triclinic LiMnCu₂F₇ (#2)
functional: PBE+U
lattice constant a: 7.018 Å
lattice constant b: 7.051 Å
lattice constant c: 7.169 Å

trigonal SnSiNSb (#156), 6 GPa
functional: rev-vdW-DF2
lattice constant a: 3.617 Å
lattice constant c: 7.675 Å
density: 5.395 g/cm³
mean distance to the nearest neighbour: 2.083 Å
shortest distance from Sn to its first shell of neighbours: 2.322 Å
longest distance from Sn to its first shell of neighbours: 2.322 Å